Computed values

GAM gives Ba$_8$Sr$_3$CaN$_4$Bi$_4$ in I4/mmm an energy of mixing from Ba2SrNBi and Ba2CaNBi in the P4/mmm structure of 0.664 meV/atom.